formula	system	functional	remark	reactive adsorption energy from the gas (negative if exothermic) [eV]
atomic F adsorbed on α-cristobalite SiO2(101) with 4.9 Cl per nm²	coverage 0.61 per nm², reacted: on 1 Si, Cl came loose from the slab, and in the surface 1 Si-Cl bond opened	RPBE-D3//r²SCAN+rVV10	not checked against measurements; other products may be lower	-2.20
butanal adsorbed on Si(100)-(2×1), with one Cl on each dimer atom	coverage 0.85 per nm², reacted: its O on 1 Si, 1 of its C on 1 Si, inserted into a surface bond, and in the surface 1 Si-Si bond opened	HSE06-D3//r²SCAN+rVV10	not checked against measurements; other products may be lower	-1.16